Calculated properties

| compound | space group | case | functional | remark | result |
|---|---|---|---|---|---|
| titanium nickel phosphide TiNi$_4$P$_2$ | P4$_2$/mnm, #136 | - | r2SCAN | - | Curie temperature T$_C$ 40 K; magnetic ordering temperature in the mean-field approximation 50 K; Weiss temperature θ$_W$ 50 K |
| CrMnLaSr$_3$O$_8$ | Amm2, #38 | - | r2SCAN + spin-orbit coupling | - | magnetocrystalline anisotropy coefficient 0.012 MJ/m³; magnetic anisotropy energy (MAE) 0.0068 meV per magnetic atom |
| CuYBaTe$_2$Se | Cmcm, #63 | iron atom occupying a copper lattice site (Fe$_{\mathrm{Cu}}$) | HSE06 | - | trap level E$_t$ − E$_v$ (+/0) 0.87 eV; trap depth E$_c$ − E$_t$ (+/0) 0.40 eV |
| tungsten iridium boride W$_3$IrB$_3$ | Cmcm, #63 | 193Ir Mössbauer spectrum | r2SCAN | - | Mössbauer quadrupole splitting of iridium 0.44 mm/s; main component V$_{zz}$ of the EFG tensor at Ir 2.63 ×10²¹ V/m²; (V$_{xx}$ − V$_{yy}$)/V$_{zz}$ at the Ir site 0.76 |
| magnesium cobalt rhodium nitride MgCoRh$_2$N | P4/mmm, #123 | - | r2SCAN + spin-orbit coupling | - | orbital magnetic moment of rhodium with spins along c 0.013 μB; orbital magnetic moment of cobalt with spins along the b axis 0.023 μB; orbital magnetic moment of rhodium with spins along the b axis 0.004 μB; orbital magnetic moment of nitrogen with spins along the b axis 0.006 μB |
| Co$_3$Ir intermetallic | Imm2, #44 | - | r2SCAN | - | lowest principal unscreened plasma frequency 4.72 eV; lowest bulk plasmon energy 21.47 eV |
| triclinic W$_2$La$_2$O$_9$ | - | niobium atom occupying a tungsten lattice site (Nb$_{\mathrm{W}}$), Wyckoff position 2i (0.34, 0.35, 0.8), at the chemical potential limit that most favours the defect | r2SCAN with HSE06 band edges | - | formation energy (E$_F$ = E$_g$/2) 0.65 eV |
| Cu3Mo2O9 | P-1 | at 300 K | r2SCAN | - | intragrain lattice thermal conductivity along a for a grain size of 100 nm 1.4 W/(m K); phonon thermal conductivity in the b direction inside one 100 nm grain 0.71 W/(m K); intragrain lattice thermal conductivity along c for a grain size of 100 nm 1.4 W/(m K) |
| AuSr$_4$N$_2$ | Cmcm | gold-197 Mössbauer spectra | r2SCAN+rVV10 | - | Mössbauer quadrupole splitting of gold 1.65 mm/s; main component V$_{zz}$ of the EFG tensor at Au 14.1 ×10²¹ V/m²; (V$_{xx}$ − V$_{yy}$)/V$_{zz}$ at the Au site 0.80 |
| MnIr2Te6 | C2/m | - | r2SCAN + spin-orbit coupling | - | m$_{orb}$(Mn) for M ∥ [0.42 0 1] 0.047 μB; m$_{orb}$(Ir) for M ∥ [0.42 0 1] 0.013 μB; orbital magnetic moment of iridium with spins along the b axis 0.022 μB |
| HgAgSI | P2$_1$2$_1$2$_1$, #19 | - | r2SCAN+rVV10 | - | main component V$_{zz}$ of the EFG tensor at Hg -64.5 ×10²¹ V/m²; (V$_{xx}$ − V$_{yy}$)/V$_{zz}$ at the Hg site 0.04; absolute value of the nuclear quadrupole coupling constant of mercury 603 MHz; highest-frequency Hg NQR line 302 MHz |
| Bi2W2O9 | Pbcn | Co on W's site, in the growth that favours it most | r2SCAN with HSE06 band edges | further charges may be stable | defect formation energy of the +2 charge state for E$_F$ at the valence band edge 2.27 eV; defect formation energy of the +1 charge state for E$_F$ at the valence band edge 3.35 eV; defect formation energy of the 0 charge state for E$_F$ at the valence band edge 4.87 eV; defect formation energy of the -1 charge state for E$_F$ at the valence band edge 5.84 eV; defect formation energy of the -2 charge state for E$_F$ at the valence band edge 7.03 eV; defect formation energy of the -3 charge state for E$_F$ at the valence band edge 8.70 eV |
| ZrTa(PO4)3 | R3c | at 300 K | r2SCAN | - | intragrain lattice thermal conductivity along a for a grain size of 100 nm 1.6 W/(m K); phonon thermal conductivity in the b direction inside one 100 nm grain 1.6 W/(m K); intragrain lattice thermal conductivity along c for a grain size of 100 nm 1.3 W/(m K) |
| CoPSe | Pbca, #61 | phosphorus vacancy (V$_{\mathrm{P}}$) | HSE06 | - | trap level E$_t$ − E$_v$ (0/-) 0.31 eV; trap depth E$_c$ − E$_t$ (0/-) 1.15 eV; trap level E$_t$ − E$_v$ (-/2-) 0.49 eV; trap depth E$_c$ − E$_t$ (-/2-) 0.98 eV |
| Cm$_3$Os$_2$O$_{10}$ | P$\bar{1}$, #2 | 189Os Mössbauer spectrum | r2SCAN | - | nuclear quadrupole coupling constant of osmium 11.47 mm/s; main component V$_{zz}$ of the EFG tensor at Os 16.1 ×10²¹ V/m²; (V$_{xx}$ − V$_{yy}$)/V$_{zz}$ at the Os site 1 |
| Ni12Pt3Al | P4/mmm | - | r2SCAN + spin-orbit coupling | - | magnetocrystalline anisotropy coefficient -1.21 MJ/m³; magnetic anisotropy energy (MAE) -0.12 meV per magnetic atom |
| Ni$_2$VGa intermetallic | I4/mmm, #139 | - | r2SCAN + spin-orbit coupling | - | orbital magnetic moment of vanadium with spins along c 0.015 μB; V orbital magnetic moment (spin quantization axis along a) 0.005 μB |
| chromium iron boride CrFeB | P$\bar{6}$2m, #189 | - | r2SCAN + spin-orbit coupling | - | orbital magnetic moment of chromium with spins along c -0.001 μB; μ$_{orb}$ of Fe (spins ∥ [120]) 0.033 μB |
| Mg2IrH5 | I4mm | - | r2SCAN | - | absolute value of the nuclear quadrupole coupling constant of iridium 96.8 MHz; highest-frequency Ir NQR line 48.4 MHz |
| C$_{28}$H$_{40}$O$_2$ | P$\bar{1}$, #2 | - | r2SCAN+rVV10 shifted to the HSE06 gap | - | 589 nm absorption coefficient due to k-conserving transitions 0.82 per μm; ideal solar cell efficiency for a 0.5 μm thick absorber with direct absorption only 9.7 % |
| Y4CSe | P2/m | - | r2SCAN | - | main component V$_{zz}$ of the EFG tensor at C -0.41 ×10²¹ V/m²; (V$_{xx}$ − V$_{yy}$)/V$_{zz}$ at the C site 0.56; main component V$_{zz}$ of the EFG tensor at Se -3.11 ×10²¹ V/m²; (V$_{xx}$ − V$_{yy}$)/V$_{zz}$ at the Se site 0.89 |
| Ag (111)/1L PtTe$_2$ contact | - | - | r2SCAN+rVV10 | - | sheet-induced vacuum level shift -0.026 eV |
| AlGaN$_2$ (10$\bar{1}$0)/PdTe$_2$ interface | - | - | r2SCAN with HSE06 band edges | this method failed its lab check | electron injection barrier 2.07 eV; hole injection barrier 2.11 eV |
| calcium manganese nickel arsenide CaMnNiAs$_2$ | I$\bar{4}$m2, #119 | - | r2SCAN | - | magnetic ordering temperature in the mean-field approximation 325 K; Weiss temperature θ$_W$ 325 K; spin wave (SW) bandwidth W$_{SW}$ 89 meV |